Calculated properties

We ran optB88-vdW//rev-vdW-DF2 on CH2C(O)CHCO* → CH2C(CH)O* + CO* on Pt(111) (remark: not checked against measurements) and found that its ΔrE for separately adsorbed species is -0.45 eV. When the band of the Mo-Cl stretch of Cl bonded to Mo (one mode per cell) at the reacting site before the step MoO2Cl* → MoO2* + Cl* (earlier: MoO2Cl2 dissociates at its bond to Cl) on Ir(111) with no preadsorbed species (1.0 nm² cell) is calculated with DFT (PBEsol) (remark: such values missed their lab check in r2SCAN+rVV10), the harmonic wavenumber is 422 cm-1. We ran LAK on r²SCAN geometries on a Zn atom (bonded to 5 O; to 4 O without the defect; 3.40 Å from the defect) at interstitial H (charge -1; as a hydroxyl; nearest metals Ga at 2.4 Å, Ga at 2.5 Å, Zn at 2.8 Å, Ga at 2.8 Å and Zn at 3.3 Å) in amorphous Ga-Zn-O with Ga:Zn = 1:2 (remark: such values missed their lab check; a learned potential made the glass; it may ionize in a larger cell; metals trap two of the electrons, and in HSE06 such forms are almost never as stable as charge +1; includes a lasting rearrangement of the glass) and found that its C_Q (e²qQ/h) of ⁶⁷Zn is -21.1 MHz. When the nearest metal to an H on metal at an O vacancy holding two H (charge 0) in amorphous multicomponent oxide with In, Ga and Zn cations in a mole ratio of 1:1:4 is calculated with r2SCAN meta-GGA (remark: such values missed their lab check; a learned potential made the glass; some sites include a lasting rearrangement of the glass), the mean abs(C_Q) of ⁶⁷Zn for 7 sites with Zn as that atom is 14.4 MHz, the ⁶⁷Zn C_Q magnitude (min of 7 Zn sites) is 9.5 MHz, the greatest magnitude of C_Q = e²qQ/h for ⁶⁷Zn among 7 sites where the species is Zn is 20.2 MHz, the standard deviation (1σ) of the magnitude of the ⁶⁷Zn quadrupolar coupling constant C_Q over 7 Zn sites is 3.8 MHz, the mean abs(C_Q) of ⁷¹Ga for 4 sites with Ga as that atom is 11.5 MHz and the ⁷¹Ga QCC magnitude (C_Q), min. of 4 sites where the metal is Ga is 6.1 MHz. When those unreacted N-H bonds that were held in place (4 per cell) around the step O-H* + MoO2Cl2 → O-MoO2Cl* + HCl on saturated AlN(10-10) with one Al–OH bond per topmost Al and one N–H bond per topmost N (0.9 nm² cell) is calculated with finite-field PBEsol (remark: not checked against measurements; the product may have lower forms; each bond is taken as a local mode), the combined infrared band strength of their stretches following the step, for polarisation normal to the surface is 68 km/mol. When a nickel-for-titanium substitution in rutile TiO2 (charge +2, spin 1, about Cs symmetry, nucleus: Ni with 6 O at 1.85 to 1.87 Å, part of the defect, 1.86 Å from the atom with the most spin) is calculated with DD-PBE0 on HSE06 geometries (remark: transition-metal guests' couplings missed their lab check; a lower, rearranged state exists; the ground state is unsure; the orbital term is left out, and may be large), the b(⁶¹Ni) (A∥ = a_iso + 2b) is -1.99 MHz. When the intermediate on the aqueous H2SO5 oxidation pathway for the Si-Ge bond of the Si(GeH3)2(OH)-GeH3 cluster representing SiGe (3 further explicit waters, etchant at 1 mol/L, its parts already together, multistep oxidation; at this point: adduct) is calculated with B3LYP-D4/C-PCM, the d(Si–Ge) for the bond to the leaving group is 2.397 Å. We ran DD-PBE0 on HSE06 geometries on a complex of a strontium-for-hafnium substitution and a carbon-for-oxygen substitution in monoclinic HfO2 (charge -1, spin 1/2, on the O site with 3 Hf at a mean 2.08 Å, about C1 symmetry, nucleus: Hf with 7 O at 2.04 to 2.23 Å, 3.11 Å from the atom with the most spin) (remark: the isotropic part lacks core polarization) and found that its isotropic component of the ¹⁷⁷Hf hyperfine tensor is 24.0 MHz and its axial part (A∥ − A_iso)/2 of the ¹⁷⁷Hf hyperfine tensor is 1.70 MHz.